Simulation summary

r²SCAN+rVV10 on rescaled PBEsol geometries gives cleavage through a sheet of Hf on Co sites in the (0001) plane of Co (P63/mmc) (4.78 Hf per nm² or 1 per 4 primitive cells of the plane, neutral cell, cut between atomic planes 1.98 Å apart) (remark: not checked against measurements) a change in work of separation per Hf solute atom vs. the undoped crystal, without surface relaxation of -0.20 eV, a critical cleavage stress σ_c for rigid separation, estimated at the PBEsol peak-stress opening of 34.0 GPa and a relative shift of the maximum traction from the pure-crystal value, estimated at the opening of maximum traction in PBEsol of -7.8 %.